DFT results

Ca2Pt3Zn (R-3m), neutral Ca vacancy, 24-atom cell, from the pure elements
functional: optB88-vdW
remark: doubtful: it includes the strain energy of another functional's geometry
energy of formation: 2.19 eV

CaGa2O4 (Fd-3m), neutral Ca vacancy, 28-atom cell, from the pure elements
functional: MACE-MPA-0 (machine-learned potential)
energy of formation: 7.84 eV

NbPt5Pd2 (I4/mmm), neutral Nb-on-Pd antisite, 32-atom cell, from the pure elements
functional: r2SCAN
energy of formation: -2.06 eV

monoclinic strontium silver vanadium oxide SrAgVO4 (P21/m, #11), neutral vanadium on the Sr site, 28-atom cell, from the pure elements
functional: r2SCAN
remark: doubtful: it includes the strain energy of another functional's geometry
energy of formation: 3.52 eV

monoclinic La-Au-Al compound La3AuAl3 (C2/m, #12), V_La^{×} (next to 5 Al, 4 Au and 2 La), 42-atom cell, from the pure elements
functional: r2SCAN
remark: doubtful: it includes the strain energy of another functional's geometry
energy of formation: 2.36 eV

orthorhombic Zn2RhIr2Y3Mg (Amm2, #38), Zn_Rh^{×}, 36-atom cell, from the pure elements
functional: PBEsol
energy of formation: 1.14 eV

trigonal Fe-Co-Al compound FeCoAl (P3m1, #156), V_Fe^{×} (8-fold site), 36-atom cell, from the pure elements
functional: r²SCAN+rVV10
energy of formation: 1.89 eV

orthorhombic ordered Sn0.375Si0.625 (Pmm2, #25), F_i^{×}, 32-atom cell, Si-rich
functional: r2SCAN
energy of formation: -2.23 eV

trigonal Pt4TiS3Se7 (P3m1, #156), Se_S^{×} (site 3 of 3), 45-atom cell, from the pure elements
functional: rev-vdW-DF2
remark: doubtful: it includes the strain energy of another functional's geometry
energy of formation: 0.26 eV

tetragonal Ru-Ni-Zn compound RuNi6Zn (P4/mmm, #123), H_i^{×}, 32-atom cell, from the pure elements
functional: OFR2
remark: doubtful: it includes the strain energy of another functional's geometry
energy of formation: -0.09 eV

monoclinic Sr-In-Sn compound Sr3In8Sn3 (C2/m, #12), V_In^{×} (5-fold site), 28-atom cell, from the pure elements
functional: PET-OMAD-S (machine-learned potential)
energy of formation: 0.29 eV

trigonal Ca-Mn-Bi compound CaMn2Bi2 (P-3m1, #164), V_Mn^{×}, 30-atom cell, from the pure elements
functional: r2SCAN
energy of formation: 1.17 eV

hexagonal lanthanum scandium oxide LaScO3 (P-6m2, #187), Sc_La^{×}, 45-atom cell, from the pure elements
functional: optB86b-vdW
remark: doubtful: it includes the strain energy of another functional's geometry
energy of formation: -0.23 eV

monoclinic titanium nickel tin antimonide Ti10NiSnSb4 (C2, #5), Ni_Ti^{×} (15-fold site), 32-atom cell, from the pure elements
functional: PET-OMat-S (machine-learned potential)
energy of formation: 0.85 eV

rhombohedral barium palladium tin phosphide Ba2Pd6SnP (R-3m, #166), Sn_Pd^{×}, 30-atom cell, from the pure elements
functional: HSE06
remark: doubtful: it includes the strain energy of another functional's geometry
energy of formation: 1.21 eV

trigonal Hf-Au-Al compound HfAuAl (P31m, #157), He_i^{×}, 27-atom cell, from the pure elements
functional: HSE06
remark: doubtful: it includes the strain energy of another functional's geometry
energy of formation: 2.81 eV